First-principles data

ωB97M-V//ωB97X-D3(BJ) run on gas-phase dissociation AsMe2(NHtBu)⁺ → AsMe2 + NHtBu⁺ (rearranged) (remark: not checked against measurements) finished: ΔE_diss(0 K) = 0.18 eV